InGaZnO4 with an amorphous structure, Ga atom (bonded to 4 O; 3.23 Å from the defect) at interstitial H (charge -1; as H on metal; nearest metals In at 1.8 Å, Zn at 2.0 Å, Ga at 2.9 Å, Ga at 3.0 Å and Ga at 3.2 Å); LAK on r²SCAN geometries (remark: such values missed their lab check; a learned potential made the glass; usually not the lowest form at this charge; includes a lasting rearrangement of the glass); nuclear quadrupole coupling constant C_Q of ⁷¹Ga 15.1 MHz